DFT-r2SCAN run on Co-Ni-Cu-Al compound CoNi3Cu2Al6 [Amm2, #38], Si substitutional on Al (next to 6 Al, 2 Cu and 6 Ni), 1 in 12 finished: lattice constant a = 2.871 Å, lattice constant b = 5.824 Å, lattice constant c = 17.12 Å, mean distance from the doped site to its 14 nearest neighbours = 2.622 Å, change in volume per atom = -0.698 %